ordered PtSe$_{0.5}$S$_{0.5}$ [P4$_2$] by PET-OMat-S (machine-learned potential) → energy of mixing from PtS and PtSe in the P42/m structure 29.54 meV/atom
ordered PtSe$_{0.75}$S$_{0.25}$ [P$\bar{1}$] by HSE → energy of mixing from PtS and PtSe in the P42/m structure 5.173 meV/atom